Calculated properties

Sr2Pd4CuP3 in P-4m2
functional: r²SCAN
average QTAIM atomic volume of Sr: 17.1 Å3
average QTAIM atomic volume of Pd: 18.8 Å3
average QTAIM atomic volume of Cu: 13.9 Å3
average QTAIM atomic volume of P: 18.8 Å3